Calculated properties

Within SOGGA, Eu$_{2}$SeS$_{3}$ (Imm2) (remark: doubtful: it includes the strain energy of another functional's geometry) is found to have an energy of mixing from EuSe2 and EuS2 in the Immm structure of -10.14 meV/atom.